Calculations on the reaction SiH2OCH(CH2N(CH3)2)(CH3)* → dmap* + SiH2* on Ni/Si-terminated NiSi(010) (axes b < a < c) (dmap: 1-dimethylamino-2-propoxide) with harmonic transition-state theory on RPBE//rev-vdW-DF2 yield a base-10 logarithm of the forward reaction rate constant in s⁻¹ at 200 °C of 12.9, a base-10 logarithm of the forward reaction rate constant in s⁻¹ at 300 °C of 12.9, a base-10 logarithm of the forward reaction rate constant in s⁻¹ at 400 °C of 12.9 and a log10 of the reverse rate coefficient in s⁻¹ per surface site at 300 °C, for unit coverages of the reacting species of 5.1. Calculations on the first transition state for cleavage of the Si–Ge bond in the SiGe cluster model SiF<sub>3</sub>-GeH<sub>3</sub> by HF<sub>2</sub>⁻ in aqueous solution (3 further explicit waters, etchant at 1 mol/L, associative path; at this point: Si-F forms) with B3LYP-D4/C-PCM yield a d(Si–Ge) for the bond to the leaving group of 2.370 angstrom, a magnitude of the imaginary wavenumber of 56 cm⁻¹, a bond-forming Si–F distance of 2.372 angstrom and a ∠(forming bond, bond to LG) of 77 deg. Calculations on F on O's site in a stack of amorphous ZrO<sub>2</sub> between TiN(001) electrodes (at interface 1, 2.0 Å away from the last atomic plane of the electrode, bonded to 1×Ti and 3×Zr, 8.6×10¹³ cm⁻²) with r2SCAN (remark: one site in one model; includes another atom's leaving its site; includes a wider rearrangement of the stack; not checked against measurements) yield an E<sub>f</sub> at the electrode's E<sub>F</sub> (F<sub>2</sub> and O<sub>2</sub> molecule references) of -0.63 eV. With r²SCAN+rVV10, we obtain for wurtzite AlN with B replacing Al at the 180° domain wall on (21-30) (IDB* wall with one kink per 2.5 unit cells, moving by kink propagation, q = 0, wall area per defect 123 Å²) (remark: not checked against measurements) a defect–wall interaction energy, with attraction counted as positive of 0.217 eV and an absolute energy difference between the two domains of 0.000 eV. With HSE06+rVV10 on r²SCAN+rVV10 geometries, we obtain for one Li atom on free-standing monolayer h-BN with a six-atom hole (one ring) (where it lands, in a periodic sheet of 66 atoms) a top filled electronic level, measured from the vacuum level on the side where the atom sits of -5.16 eV and a bottom empty electronic level, measured from the vacuum level on the side where the atom sits of -2.63 eV. Calculations on a silicon vacancy close to the Si(110)/SiO<sub>2</sub> interface (2.9 Å into the Si from interface 1, at a site bonded to 4 Si) with r2SCAN (remark: one site in one model; a nearby site is lower; a lower state of another sort isn't counted; the same calculation in HSE06 missed its lab check) yield a U_eff (q = 0) of 0.64 eV and a U_eff (q = -1) of 0.32 eV. With r²SCAN+rVV10, we obtain for a free-standing (111) film of 5 cation layers cut from monoclinic (P21/c) HfO2 (with 5 H2O taken up on each face per 49 Å² cell) (remark: not checked against measurements) a mean surface M–(μ_3-O) bond distance of 2.10 angstrom, an average Bader charge of 3-fold coordinated surface O of -1.31 e, a mean surface M–(μ_4-O) bond distance of 2.17 angstrom, an average Bader charge of 4-fold coordinated surface O of -1.35 e, a mean surface M–(μ_1-OH) distance of 2.14 angstrom and a mean Bader charge q<sub>B</sub> of surface OH ligands bound to 1 metal centre of -0.69 e. Calculations on a Cl atom (bonded to 3 Ir of the surface) of reacted HCl (split into Cl (on Ir) and H (on Ir)) on bare Ir(111) (coverage 0.98 per nm²) with RPBE ΔSCF on r²SCAN+rVV10 geometries (remark: not checked against measurements; other products may be lower) yield a ΔBE(Cl 2p3/2) vs. Cl bonded to H in HCl(g) (adsorbate-free surface work function Φ added) of -3.15 eV. Calculations on gaseous RuBr2(CO)2 (name: dibromodicarbonylruthenium) with ωB97M-V without VV10//ωB97X-D3(BJ) (remark: not checked against measurements) yield a mean static electronic polarizability volume α′ of 17.0 Å3. With RPBE-D3//r²SCAN+rVV10, we obtain for BCl<sub>3</sub> on (2×1) Si<sub>0.5</sub>Ge<sub>0.5</sub>(100) with the dimer dangling bonds saturated by hydrogen, one H per dimer atom (associative (non-dissociative) adsorption at 0.82 nm⁻²) (remark: not checked against measurements; one random arrangement of the alloy) an adsorption energy (negative if bound) of -0.28 eV. With transition-state theory on rev-vdW-DF2//r²SCAN+rVV10, we obtain for MoO2Cl2 adsorbed on a full inhibitor layer of 1,2,4-triazole (bound by triazole + OH* → C2H2N3* + H2O; 3.4 per nm²) on a-SiO<sub>2</sub> with an OH site density of 4.1 sites/nm² (lateral cell area 1.45 nm², under 10 Pa of gas) (remark: not checked against measurements; one patch of a glass that a learned potential made; the slab has a lower form; with estimated vibrations) a lg θ<sub>eq</sub> for molecular adsorption at 400 °C, with no reactions considered of -7.1. With HSE06 on r²SCAN+rVV10 geometries, we obtain for wurtzite GaN doped with Si (12.5% of cation sites), charge-compensated by cation vacancies (4.17% of cation sites) (zero external stress, single Ga<sub>40</sub>Si<sub>6</sub>N<sub>48</sub> SQS cell, concerted ferroelectric switching via layered hexagonal geometry) a calculated band-gap energy (at the transition state) of 2.86 eV. Calculations on a slab model of the orthorhombic Pca21 Hf<sub>0.5</sub>Zr<sub>0.5</sub>O<sub>2</sub> (111) surface (free-standing, 2 cation layers) (polar axis along c, alternating Hf and Zr planes, 4 H<sub>2</sub>O adsorbed per 45 Å² surface cell on each side) with PBEsol on r²SCAN+rVV10 geometries (remark: the same calculation in r2SCAN+rVV10 missed its lab check; includes the effect of the field from its faces' net charge) yield a total-energy change on adsorption per H<sub>2</sub>O added to the pristine slab (negative if stabilizing) of -1.132 eV. Calculations on an O atom (bonded to 2 Ga and 1 Zn; 2.88 Å from the defect) at interstitial H (charge -1; as a hydroxyl; nearest metals In at 2.6 Å, Zn at 2.6 Å, Ga at 3.0 Å, Ga at 3.0 Å and Ga at 3.1 Å) in amorphous InGaZnO<sub>4</sub> with a low mass density of 5.24 g cm⁻³ with LAK on r²SCAN geometries (remark: such values missed their lab check; a learned potential made the glass; metals trap two of the electrons, and in HSE06 such forms are almost never as stable as charge +1) yield a ¹⁷O quadrupole coupling constant (C_Q) of 4.53 MHz. Calculations on the reaction CH2NH* → CH2* + NH* on Si-terminated CoSi2(111) with rev-vdW-DF2 (remark: not checked against measurements) yield a reaction energy with each species adsorbed separately of 0.30 eV. With r2SCAN, we obtain for an arsenic dopant on an yttrium site in YAG garnet a Bader charge on As for defect charge state q = +2 of 2.60 e, a Bader charge on As for defect charge state q = +1 of 2.07 e and a Bader charge on As for defect charge state q = 0 of 1.74 e. Calculations on the gas-phase dissociative ionization e⁻ + Hdmap → (CH3)2NCH2C(CH3)OH + H⁺ + 2 e⁻ (parent molecule: 1-dimethylamino-2-propanol) with PBE0-D3(BJ)//ωB97X-D3(BJ) yield a thermochemical onset at 0 K of 17.31 eV. With r²SCAN+SOC, we obtain for 3R-Ta2CS2 (R-3m) (r2SCAN structure) (remark: without dispersion, so weakly bound layers or chains may lie too far apart) a ⟨v<sub>F</sub>⟩ of 6.54 ×10⁵ m/s. Calculations on layered perovskite Sr<sub>2</sub>TiO<sub>4</sub> (Ruddlesden-Popper) with 2 La and 2 Na in place of Sr for every 4 formula units (lowest arrangement found, stress-free, space group Cmm2, the ideal Ruddlesden-Popper cell's axes a ≤ b) with LDA (remark: the same calculation in PBEsol on the r2SCAN+rVV10 structure missed its lab check) yield an ε<sub>∞</sub>,aa of 5.10, an optical dielectric constant along the b axis of 5.10 and an ε<sub>∞</sub> along c of 4.66. Calculations on an O atom (neighbours Zn at 1.96 Å (which has 4 O), Ga at 2.02 Å (3 O), Zn at 2.06 Å (4 O), In at 2.09 Å (6 O); 3.17 Å from the defect) at an O vacancy holding one H (charge -1; as H on metal; the missing O was bonded to 1 In, 1 Ga and 1 Zn; nearest metals Ga at 1.4 Å, In at 1.8 Å, Zn at 2.2 Å, In at 3.2 Å and Zn at 3.3 Å) in a-InGaZnO (In:Ga:Zn = 4:2:3) with r2SCAN (remark: not checked against measurements; a learned potential made the glass; it may ionize in a larger cell; metals trap two of the electrons, and in HSE06 such forms are almost never as stable as charge +1; without the cell's charged background, about 0.2 eV higher per unit of positive charge; with the core hole its sign may differ) yield an initial-state O 1s binding energy relative to the average for oxygen in the defect-free film of 0.00 eV and an initial-state contribution to the O 1s binding energy shift, referenced to the same atom with no defect present of -0.47 eV. With CCSD(T)//ωB97X-D3(BJ), we obtain for the gas-phase ion-pair formation e⁻ + Pd(allyl)(OH) → Pd(allyl)⁺ + OH⁻ + e⁻ (remark: not checked against measurements) a thermochemical onset at 0 K of 8.08 eV. Calculations on the Ge wet-etch step modeled by Ge-Ge cleavage of the GeH<sub>2</sub>(OH)-GeH<sub>3</sub> cluster with F⁻(aq) (associative alternative to the lowest reaction path identified, at 1 M etchant with 3 more explicit waters) with PBE0-D3(BJ)/SMD//B3LYP-D4 (remark: this method missed its lab check; rough, as a constrained structure stands in for a saddle; ωB97M-V's barriers for Ge and SiGe are far above those from measured etch rates) yield a Gibbs free energy barrier at 25 °C (largest rise from the reactants or any preceding minimum) of 123.1 kJ/mol. With ωB97M-V//PBE0-D3(BJ), we obtain for the gas-phase reaction Al(CH3CH(CH3)O)(N(CH3)2)2 → AlH(CH3CH(CH3)O)(N(CH3)2) + CH3NCH2 (remark: not checked against measurements) a reaction enthalpy at 298 K of 164.7 kJ/mol. Calculations on ruthenium in an interstitial position in cubic aluminum phosphide with r²SCAN with HSE06 band edges (remark: a lower state may be missing; less sure for a partly filled d or f shell; a charge may not be stable) yield a transition level (2-/0) above E<sub>v</sub> of 2.10 eV and a transition level (2-/0) below E<sub>c</sub> of 0.18 eV. With r²SCAN-D4/SMD//B3LYP-D4 with no outer waters, we obtain for the aqueous conversion of [Zr(C3H2O4)(OH)2(H2O)3] (distorted pentagonal bipyramidal, singlet, ligand bound by 2 carboxyl O) to [Zr(C3H3O4)(OH)3(H2O)2] (octahedral, singlet, ligand bound by 1 carboxyl O, protonated at carboxyl O) (balanced by liquid water; ligand, in any protonation state: malonate) (remark: not checked against measurements) a ΔG⦵ at 25 °C of 7.5 kJ/mol. Calculations on tantalum (Ta) (#229) (under uniaxial strain perpendicular to (100), in-plane lattice parameters fixed) with r2SCAN yield an initial uniaxial-strain modulus of 270 GPa. With HSE06 on r²SCAN geometries, we obtain for a Ga atom (neighbours O at 1.86, 1.88, 1.93 and 1.97 Å; nearest metal Ga at 2.77 Å; 2.04 Å from the defect) at an O vacancy (charge +1; the missing O was bonded to 2 Ga and 2 Zn; nearest metals Ga at 1.8 Å, Ga at 2.0 Å, Zn at 2.5 Å, Zn at 2.5 Å and Zn at 2.8 Å) in a-Ga-Zn-O (cation ratio Ga:Zn = 2:1) (remark: not checked against measurements; a learned potential made the glass; this method's Ga and In couplings were 30 to 70% too small in two measured radicals; the isotropic part lacks core polarization; this form is never the stable one in HSE06) a ⁶⁹Ga isotropic hyperfine coupling constant of 686 MHz, a ⁶⁹Ga principal HFCC (smallest in magnitude) of 657 MHz, an intermediate-magnitude principal value of the ⁶⁹Ga hyperfine tensor of 659 MHz and a largest-magnitude principal value of the ⁶⁹Ga hyperfine tensor of 742 MHz. With HSE06+rVV10 on r²SCAN+rVV10 geometries, we obtain for one Mg atom on a free-standing graphene monolayer with a divacancy and 4 substitutional O at its rim (remark: not checked against measurements; the top is a crossing of two electronic states; may not be converged; leaving the opening costs more) a barrier to cross the sheet from its landing position of 0.08 eV. With r²SCAN+rVV10, we obtain for Y adatom on freestanding h-BN (monolayer) with a four-atom pore, made by removing one N and its three neighbours, with all 6 rim atoms replaced by O (at its landing site) a Bader charge of Y of 1.08 e, a Hirshfeld magnetic moment of Y of 0.22 μB, a net spin magnetization of 1 μB, a shortest Y–O distance d<sub>min</sub> of 2.37 angstrom and a shortest Y–B distance d<sub>min</sub> of 2.65 angstrom. Calculations on the reaction Mo(CO)6 → Mo(CO)5* + CO* at a full inhibitor layer of iodoethane (bound by EtI → C2H4* + I* + ½ H2; 2.7 per nm²) on W(110) (clean surface) (1.48 nm² supercell) with optB88-vdW//r²SCAN+rVV10 (remark: not checked against measurements; the inhibitors move aside, over an unknown barrier) yield a reaction energy from the separated reactants to the adsorbed products of -1.07 eV. With RPBE//rev-vdW-DF2, we obtain for Mo((CH3)3CN)2(NH3) adsorbed on Mo/N-terminated β-Mo2N(001) (remark: the same calculation in rev-vdW-DF2 missed its lab check; the program warned about an electronic state) a formation energy relative to Mo(s), CH<sub>4</sub>(g), NH<sub>3</sub>(g) and H<sub>2</sub>(g) of 6.88 eV. Calculations on the reaction H* + H* → H2(g) (recombinative desorption) at two neighbouring top atoms (Ga-H and Ga-H) on H-covered GaN(0001), with one In atom in the nearest like top site that isn't bonded to the site (0.75 ML H coverage, 1.05 nm² surface cell) with transition-state theory on RPBE//r²SCAN+rVV10 (remark: r2SCAN+rVV10 missed its lab check on barriers) yield a base-10 logarithm of the barrier-crossing rate constant in s⁻¹ at 700 °C of 2.5, a base-10 logarithm of the barrier-crossing rate constant in s⁻¹ at 900 °C of 4.6 and a base-10 logarithm of the barrier-crossing rate constant in s⁻¹ at 1100 °C of 6.1.